Crystal; Space group; Case; Functional; Remark; Result
5-atom Rh cluster on CH3-covered Si(111) with full coverage of one CH3 on each top-layer Si atom; -; lowest form found, unreacted with the surface; rev-vdW-DF2; "the same calculation in r2SCAN+rVV10 missed its lab check; an atom lies within the surface; may include a change of the surface itself; the lowest form lies wholly beneath the top layer; a much lower form may have been missed; the flat form isn't level"; "formation energy per atom relative to the bulk metal 0.28 eV; binding energy per atom relative to free atoms (positive = bound) 5.83 eV; energy to split into supported clusters of 3 and 2 atoms 1.92 eV"
SiH3(NiPr2) on rutile SnO2(110) with a fluorinated surface of 4.7 terminal and 4.7 bridging F per nm²; -; coverage 0.78 per nm², intact; r2SCAN+rVV10; "not checked against measurements; the gap nearly closes, so it's sensitive to the cell and method; depends on the slab's thickness; at best metastable, as a reacted form is lower in r2SCAN+rVV10"; ΔE_ads (negative means binding) -1.20 eV
F-terminated Si0.5Ge0.5(100)-(2×1) with one F per dimer atom; -; etch step (*Ge)(*Si)(*SiF)GeF + HF(g) → (*Si)(*SiF)GeF2 + *GeH (HF breaking the Ge-Ge back bond), at the Ge that starts bonded to F at 1.75, Si at 2.40, Si at 2.47 and Ge at 2.43 Å, whose 2.43 Å bond breaks, 1.22 nm² cell; transition-state theory on RPBE//r2SCAN+rVV10; "r2SCAN+rVV10 missed its lab check on barriers; one random arrangement of the alloy"; "log10(r/s⁻¹) for barrier crossing per vacant site from the gas at 1 Torr and 25 °C -23.2; log10(r/s⁻¹) for barrier crossing per vacant site from the gas at 1 Torr and 250 °C -12.0; log10(r/s⁻¹) for barrier crossing per vacant site from the gas at 1 Torr and 600 °C -5.9"
boron-doped TiO2 in the rutile phase (3 B replacing Ti, 1 B interstitial, 16-f.u. cell); -; lowest arrangement found, stress-free, space group P1, the ideal rutile cell's axes a ≤ b, single domain at 0 K and fixed strain; r2SCAN+rVV10 with PBEsol's Born charges and ε∞; "this method missed its lab check; the rutile cell can't hold a distortion that may lower it; the cell is polar, so this may be a frozen ferroelectric's response; undoped rutile TiO2 comes out much too soft"; "isotropic average of the static dielectric tensor 63.7; static dielectric constant ε0 in the a direction 66.8; static permittivity εb 69.5; static dielectric constant along c 54.9"
the reactant complex of the gas-phase abstraction Ru(CH2CHCHCH2)(PhEt) + Br → Ru(cyclo[C(CH2CH2)CHCHCHCHCH])(CH2CHCHCH2) + HBr; -; "doublet; PhEt: ethylbenzene"; PW6B95-D3(BJ)//ωB97X-D3(BJ); not checked against measurements; H − H(separated reactants) at 298 K -123.4 kJ mol⁻¹
polar orthorhombic (Pca21) Hf0.5Zr0.5O2 with Mg on 6.25% of the cation sites and compensating vacancies on 3.12% of the O sites; -; (111) film at -2% biaxial strain, one quasi-random Hf15Zr15Mg2O62 cell, uniform polarization reversal with oxygen crossing the cation planes, through Pbcm; DFT-LDA; not checked against measurements; "ΔEsw (switching barrier) 139.8 meV per formula unit; energy of the switched state relative to the initial state, with the dopant sites unchanged 9.5 meV per formula unit; spontaneous polarisation along c, taken as half the switched charge 69.9 μC/cm2"
amorphous Ga-Zn oxide (Ga:Zn = 2:1); -; "O atom (bonded to 3 Ga; 2.94 Å from the defect) at an O vacancy with one H 4.1 Å away (charge -1; as H on metal; the missing O was bonded to 2 Ga and 1 Zn; the metals nearest to the vacant site are Zn at 1.3 Å, Ga at 1.4 Å, Ga at 2.5 Å, Ga at 3.3 Å and Ga at 3.7 Å)"; r2SCAN meta-GGA; "not checked against measurements; a learned potential made the glass; metals trap two of the electrons; includes a lasting rearrangement of the glass; without the cell's charged background, about 0.2 eV higher per unit of positive charge; with the core hole its sign may differ"; "initial-state contribution to the O 1s binding energy shift from the average over O atoms in the defect-free film -0.20 eV; change in the atom's initial-state O 1s binding energy on introducing the defect -0.47 eV"
Rh atom inserted into amorphous Ta3N5; -; Fermi level at mid-gap; HSE06 on r2SCAN geometries; "not checked against measurements; a learned potential made the glass"; equilibrium charge state 3 e
beta-Ga2O3; C2/m; Be on Ga's site next to Mg on Ga's site, in its lowest form at each charge; HSE06 hybrid DFT; "the pair may not be bound; not checked against measurements"; "ΔV_rel (q = -2, EF = EV) -3.1 Å³; V_rel (q = -2, EF = CBM) -17.9 Å³; strain derivative of the defect formation energy, dE_f/dε, for biaxial tension in the (001) plane, q = -2, EF at the VBM 47 meV/%; linear coefficient of E_f(ε) for uniaxial stress in the [100] direction, ε > 0 in tension, charge state -2, εF at the VBM -7 meV/%"
Ag_Mo in Mo(100) (site depth 3.0 Å); -; -; rev-vdW-DF2; -; "height of Ag relative to the top atomic plane of the clean surface -3.05 angstrom; Ag displacement from the ideal lattice site 0.03 angstrom; Ag–Mo NN distance 2.75 angstrom; atoms-in-molecules (AIM) charge of silver -0.55 e; largest host-lattice atomic displacement u_max 0.18 angstrom"
boron nitride (BN); F-43m; defect pair of a magnesium dopant on a boron site and a carbon dopant on a nitrogen site (MgB–CN), charge -1, spin 1/2, about C3v symmetry, nucleus: N with 4 B at 1.54 to 1.58 Å, 2.33 Å from the atom with the most spin, mean of 3 alike; PBEsol on HSE06 geometries; -; "a_iso(¹⁴N) 14.5 MHz; ¹⁴N anisotropic hyperfine constant b (A∥ = a + 2b) 3.23 MHz; CQ(¹⁴N) -0.17 MHz; Voronoi spin population of the atom 0.055 electrons"
Ge(001) 2×1 surface without co-adsorbates; -; reaction I* + H* → HI(g) (recombinative desorption) at facing atoms of two dimer rows (Ge-I and Sn-H), 2.56 nm² cell; RPBE//r2SCAN+rVV10; not checked against measurements; reaction energy including product desorption 0.85 eV
4H-silicon carbide; -; defect pair of a nitrogen dopant on a carbon site and a carbon antisite on the silicon site (NC–CSi), in its lowest form at each charge; HSE06 hybrid DFT; not checked against measurements; "ΔV_rel (q = -1, EF = EV) -7.1 Å³; V_rel (q = -1, EF = CBM) -7.5 Å³; strain derivative of the defect formation energy, dE_f/dε, for biaxial tension in the (001) plane, q = -1, EF at the VBM 139 meV/%; minimum ∂E_form/∂ε over orientations, uniaxial tension along [100] with lateral relaxation, charge state -1, Fermi level at Ev -9 meV/%; max. dE_f/dε over orientations (uniaxial stress ∥ [100], tensile ε > 0, q = -1, EF = E_VBM) 183 meV/%"
amorphous In-Ga-Zn oxide (In:Ga:Zn = 1:4:1); -; "O atom (bonded to 2 Ga and 1 Zn; 3.66 Å from the defect) at an O vacancy holding two H (charge 0; as two H on metals; the missing O was bonded to 3 Ga; nearest metals Ga at 2.1 Å, Ga at 2.3 Å, Ga at 2.9 Å, Zn at 3.0 Å and Ga at 3.2 Å)"; r2SCAN meta-GGA; "not checked against measurements; a learned potential made the glass; includes a lasting rearrangement of the glass; with the core hole its sign may differ"; "initial-state contribution to the O 1s binding energy shift from the average over O atoms in the defect-free film -0.35 eV; change in the atom's initial-state O 1s binding energy on introducing the defect -0.18 eV"
the reaction cyclo[CH(SiH)CHCHCHCH]* → cyclo[CH(Si)CHCHCHCH]* + H* on Si-terminated Mo5Si3(110); -; -; harmonic transition-state theory on optB88-vdW//rev-vdW-DF2; the same calculation in rev-vdW-DF2 missed its lab check on barriers; "log10 k_fwd (s⁻¹) at 200 °C 5.7; log10 k_fwd (s⁻¹) at 300 °C 6.9; log10 k_fwd (s⁻¹) at 400 °C 7.8; common logarithm of the rate constant of the back reaction in s⁻¹ per site, at 300 °C and unit coverages 5.4"
V2N; P-31m; Rh on N's site, the lowest of the inequivalent sites, rich limits set by the pure elements or spontaneous vacancies, ignoring other compounds; PBEsol on r2SCAN geometries; not checked against measurements; "Rh impurity formation energy in the V-rich limit, referenced to bulk Rh 3.18 eV; Rh impurity formation energy in the N-rich limit, referenced to bulk Rh 6.56 eV"